Simulation summary

Formula  Symmetry  Case  Theory  Calculated smallest direct gap [eV]  expt.
MgO (magnesium oxide)  P3m1  -  GGA-PBEsol  3.454  MgO (rock-salt, Fm-3m): band gap = 7.8 eV (approximate)
YSc4AlN6  Pmmm  -  HSE  1.184  -
ordered Mg0.6Hg0.4Se  R3m  on the lattice of Cd3Hg2Se5  HSE  1.178  -
titanium platinum lead silicide Ti3Pt3PbSi2  Imm2  -  HSE  1.585  -
strontium zinc oxide SrZn2O3  Immm  -4.5% biaxial strain in the (001) plane, other dimensions held  HSE  4.011  -
lead lanthanum titanium oxide PbLa2TiO6  R-3  -  r²SCAN+rVV10  2.364  -
indium aluminum nitride In2AlN3  P-3m1  -0.8% biaxial strain in the (0001) plane  HSE  2.349  -
CuNCO  P21/m  -  mBJ  3.400  -
CdGa4Sb4S  R3m  -  HSE  0.732  -
Cd3ZnS2Te2  P3m1  at 1.5 GPa  TASK  1.432  -
tin zirconium selenide SnZrSe4  I-4  -  TASK  1.807  -
rhombohedral BaTiO3  R3m  +1.6% biaxial strain in the (11-20) plane, other dimensions held  TPSS  2.413  unstrained BaTiO3 (P4mm): smallest direct gap = 3.05 eV (298 K, optical absorption)